{"compound": "Hf0.5Zr0.5O2:Sr (Pca2₁, 6.25% cation-site substitution, 3.12% of O sites vacant for charge balance)", "system": "-2% biaxial strain relative to the polar phase's (001) plane, lowest-energy orientation for this phase, one Hf15Zr15Sr2O62 SQS cell", "method": "r²SCAN+rVV10", "effective coordination number of Sr": 6.1, "mean bond length of Sr [Å]": 2.453, "effective coordination number of Hf": 6.6, "mean bond length of Hf [Å]": 2.123, "effective coordination number of Zr": 6.4, "mean bond length of Zr [Å]": 2.135}
{"compound": "antipolar orthorhombic (Pbca) Hf0.5Zr0.5O2 with Sr on 3.12% of the cation sites, compensating vacancies on 1.56% of the O sites and uncompensated vacancies on 1.56% of the O sites", "system": "stress-free, one quasi-random Zr16Hf15SrO62 cell", "method": "r²SCAN+rVV10", "effective coordination number of Sr": 6.5, "mean bond length of Sr [Å]": 2.476, "effective coordination number of Hf": 6.6, "mean bond length of Hf [Å]": 2.125, "effective coordination number of Zr": 6.5, "mean bond length of Zr [Å]": 2.144}